Within GGA-PBEsol, SnSi4O9 [C2] is found to have a calculated minimum direct energy gap of 3.437 eV. Within GGA-PBEsol, LaIrH6 [R-3m] (+2.4% biaxial strain in the (11-20) plane, other dimensions held) is found to have a calculated minimum direct energy gap of 2.728 eV. tetragonal Cd$_{2}$InKSe$_{4}$ [I-42m, #121] (+3% equibiaxial strain in (001)) was studied in MACE-MPA-0 (machine-learned potential) (remark: doubtful: it relaxed to a cell whose proportions differ from the given one's by over 8%), where its lowest zone-center optical phonon frequency (negative if imaginary) equals 39.24 1/cm. monoclinic Au$_{4}$Ga$_{4}$LaSc$_{2}$Y [C2/m, #12] was studied in r²SCAN (remark: without LO-TO splitting), where its ω$_{max}$(Γ) equals 242 1/cm.